Simulation summary

r2SCAN ΔSCF on r2SCAN+rVV10 geometries run on (101) face of alpha-cristobalite SiO₂ carrying 4.9 hydroxyls per square nanometre as single silanols, C atom (in C4H13N2OZr; bonded to 3 H and N; C-N 1.45 Å) of the adsorbed product of the step O-Zr(NMe2)3* + H2O → O-Zr(NMe2)2(OH)* + HNMe2 (earlier: Zr(NMe2)4 binds at O-H and loses NMe2 as HNMe2), coverage 0.61 per nm² (remark: its lab check passed, but had no case like this; the product may have lower forms) finished: C 1s BE (vs. E_vac of the adsorbate-free surface, one-point calibration to experiment) = 291.64 eV
RPBE ΔSCF on r2SCAN+rVV10 geometries run on Mo(110) (clean surface), C atom (bonded to 2 H, N and C) of intact adsorbed BuNH2, coverage 0.89 per nm² (remark: its lab check passed, but had no case like this) finished: C 1s BE (vs. EF, one-point calibration to experiment) = 286.04 eV